Computed values

| compound | space group | method | formation energy [eV per atom] |
|---|---|---|---|
| Ba3Pd2ThO9 | P-3m1 | DFT-r2SCAN | -2.27 |
| Sr2RuIrIn4 | Amm2 | DFT-r2SCAN | -0.39 |
| orthorhombic Cr₂Mo₃O₁₂ | Pbcn, no. 60 | r2SCAN+U | -2.06 |
| Mg6Pd3Ga | Cmc21 | DFT-r2SCAN | -0.47 |
| Nb₅Si₃P | P6₃/mcm, no. 193 | DFT-r2SCAN | -0.69 |
| Ba₃RhGa₃ | C2/m, no. 12 | DFT-r2SCAN | -0.47 |
| LaYCo | Cm, no. 8 | DFT-r2SCAN | 0.00 |
| CsRbHBr₃ | Cmcm, no. 63 | r2SCAN+rVV10 | -1.40 |
| La₄Rh₂Au₅ | P2/m, no. 10 | DFT-r2SCAN | -0.83 |
| LiPbInO₄ | Imma, no. 74 | DFT-r2SCAN | -1.53 |
| K₂YbMgBi₂ | P4̄m2, no. 115 | r2SCAN+rVV10 | -0.72 |
| La6PdAu | I4/mmm | DFT-r2SCAN | -0.38 |
| La₆In₂NF | Fm3̄m, no. 225 | r2SCAN+rVV10 | -1.29 |
| NaLiBe₂F₆ | C2/c, no. 15 | DFT-r2SCAN | -3.35 |
| NiGeP | P2₁/c, no. 14 | DFT-r2SCAN | -0.28 |
| CaPd₂Au₁₀ | Fmmm, no. 69 | DFT-r2SCAN | -0.23 |